hybrid DFT (HSE06) run on Sr3CaSe8 [P2] finished: mixing energy relative to SrSe2 and CaSe2 in the C2/c structure = 3.654 meV per atom